Simulation summary

Task: estimate the r2SCAN0 result for ZrSn₂S₄Se₂ (space group C2/m) (ε_biax = +3% in the (001) plane, all other strains zero).
Answer: calculated minimum direct band gap 2.030 eV

Q: What does r2SCAN+rVV10 give for lead oxide (Pb₃O₄) (space group Pbam) (-0.5% axial strain in the [100] direction)?
A: The harmonic average of the effective mass of holes over crystal directions is 0.436 m_e, the strain energy is 0.095 meV atom⁻¹ and the uniaxial stress (+ tensile, − compressive) is -0.388 GPa.

Q: What does HSE06 give for CoCu2Al4 (space group R-3m) (remark: doubtful)?
A: The formation energy from the elements is -0.1 eV atom⁻¹.

Task: estimate the PBEsol result for gallium carbide (Ga₁₃C₂) (space group R3̄m).
Answer: bulk modulus 73 GPa

Task: estimate the PBEsol+SOC result for MnNi₅Ga₄ intermetallic (space group P4/mmm) (at a pressure of 5 GPa).
Answer: density of electronic states g(E) within roughly 0.2 eV on either side of the Fermi level 0.521 states/eV per atom, maximum local spin moment 3.430 μ_B and maximum absolute m_orb over all atomic sites 0.020 μ_B

Q: What does r²SCAN give for MnGe4Se5 (space group Immm)?
A: The calculated E_gap is 0.2 eV.

Task: estimate the BEEF-vdW result for HfTiS4 (space group C2/m).
Answer: effective mass of electrons 0.62 m_e

Q: What does r2SCAN+rVV10 give for Fe3GeO4 (space group I-42m) (remark: not the ground state)?
A: The calculated E_gap is 0.0 eV.

Q: What does M06-SX give for cadmium selenide (CdSe) (space group R3̄m)?
A: The effective mass of electrons is 0.12 m_e.
In the lab, CdSe (wurtzite, P63mc) shows an electron mass of 0.13 m_e (300 K).

Q: What does PBEsol give for Cu₃ClI₂ (space group Imm2) (remark: without LO-TO splitting)?
A: The highest-frequency Γ mode without LO–TO splitting is 228 1/cm.

Task: estimate the MACE-MPA-0+D3(BJ) (machine-learned potential) result for HgGaBr4 (space group P-1).
Answer: V/N 32 Å³ per atom

Task: estimate the N12 result for Fe₇Co₅PdNi intermetallic (space group P4mm).
Answer: density of electronic states g(E) within roughly 0.4 eV on either side of the Fermi level 1.021 states/eV per atom, spin polarisation of the electronic states near the Fermi level -68.68 % and maximum local spin moment 2.713 μ_B